First-principles data

transition-state theory on rev-vdW-DF2//r2SCAN+rVV10 run on methylated amorphous SiO2 as a model for SiOCH, with 2.8 Si–CH3 nm⁻² and 1.4 OH nm⁻², reaction O-H* + Ru(chd)(CO)3 → O-Ru(CO)3(chd·H)* (Ru(chd)(CO)3 = tricarbonyl(1,3-cyclohexadiene)ruthenium) at a full inhibitor layer of butylphosphonic acid (bound by BuPO3H2 + OH* → PC4H10O3* + H2O; 0.7 per nm²), 1.45 nm² periodic slab, gas held at 10 Pa (remark: not checked against measurements; a higher saddle may lie on the way; an unconfirmed saddle; one patch of a glass that a learned potential made; the slab may have a lower form; with estimated vibrations) finished: log10 k_fwd (k_fwd in s⁻¹, adsorbed reactant) at 250 °C = -17.2